When HgO₂ (Pbca, #61) is calculated with r2SCAN+D4, the density is 8.70 g/cm³ and the energy above competing phases is 302 meV/atom.

We ran DFT (r2SCAN) on Zr3Ni20P6 (Fm-3m) and found that its net moment is 0.00 μB/atom.

We ran r2SCAN, of the electrons alone on NbO₂F (Cc, #9) and found that its birefringence is 0.565 and its refractive index is 2.069.

We ran the Bethe-Salpeter equation (on r2SCAN's bands) on CsHBrCl (Pmmn, #59) and found that its binding energy of the lowest singlet exciton by the Bethe-Salpeter equation is 1.266 eV, its height of the first bright exciton above the lowest singlet is 0.000 meV, its separation of the lowest singlet from the first that isn't dark is 0.000 meV, its total oscillator strength of the first bright exciton is 0.30 per nm³, its best-polarised oscillator strength of the first bright exciton is 0.9 per nm³ and its height of the lowest singlet exciton above the lowest triplet is 832.6 meV.

When NaZnP (P6₃/mmc, #194) is calculated with r2SCAN+rVV10, the density is 3.38 g/cm³, the energy above competing phases is -104 meV/atom and the cohesive energy is 2.66 eV/atom.

We ran r2SCAN, from the optical spectrum on Ac2Mo3Si4 (P21/c) and found that its plasma energy of the free electrons is 1.93 eV.

We ran r2SCAN+rVV10 on CsK5O2I2 (P4/mmm) (remark: without LO-TO splitting) and found that its top optical phonon is 271 cm-1.

We ran hybrid DFT (HSE06) on Na₂AgAs (Cmcm, #63) and found that its net moment is 0.00 μB/atom.

When BeSiF₆ (Imm2, #44) is calculated with DFT (r2SCAN), the density is 2.77 g/cm³, the energy above competing phases is 94 meV/atom and the cohesive energy is 5.05 eV/atom.

We ran DFT (r2SCAN) on Ba₃Ti₃O₆(BO₃)₂ (P31m, #157) (treated as non-magnetic) and found that its energy of formation is -3.22 eV/atom.

We ran DFT (r2SCAN) on Na₃Li₂ReO₆ (C2/m, #12) and found that its ratio of the heavier carrier's mean mass to the lighter one's is 1.96.

When Nb3AsTeI5 (Pm) is calculated with DFT (LDA), the density is 5.95 g/cm³ and the states at Fermi level is 0.41 per eV per atom.

We ran hybrid DFT (HSE06) on ZnO (P4₂/mnm, #136) and found that its calculated least direct gap is 2.54 eV. Experiment gives ZnO (P63mc) a band gap of 3.2 eV (300 K).

When Cs₂SrPbF₆ (Pc, #7) is calculated with DFT (r2SCAN), the calculated least direct gap is 4.50 eV.

When UO2(SeO3) (P21/m) is calculated with r2SCAN+rVV10, the density is 6.37 g/cm³, the energy above competing phases is -28 meV/atom and the cohesive energy is 5.51 eV/atom.

When BaPd (P6₃/mmc, #194) is calculated with DFT (r2SCAN), the calculated band gap is 0.00 eV.